First-principles data

We ran r2SCAN+rVV10 on Cl-covered Ge(100) at 3.1 Cl atoms/nm², starting from the clean p(2×2) buckled-dimer surface (cell area 1.28 nm²) (remark: from a provisional projection) and found that its bond-averaged Cl-Ge ICOHP for added Cl atoms with Ge coordination number 1 is -6.34 eV and its mean ICOBI per Cl–Ge bond, added Cl with 1 Ge neighbours is 0.89.